Formula	Case	Method	Substitution energy [eV]
scheelite-type calcium selenate	N_O, 1 out of 16	GGA-PBEsol	4.7